Computed values

formula	space group	method	lowest ω_opt(Γ) (< 0 if imaginary) [cm^-1]	average electronic part of the relative permittivity	directionally averaged long-wavelength refractive index	birefringence n∥ − n⊥ relative to the optic axis	lab value
CaF2	Fm-3m	DFT (PBEsol)	254.0	2.313	1.521	0.000	electronic permittivity = 2.036 (extrapolated from visible refractive index, refractive index dispersion), refractive index = 1.43 (fluorite, at 1000 nm); CaF2 (Fm-3m): size of the birefringence = 0.0025 (evaporated film, from columnar microstructure, optic axis normal to film)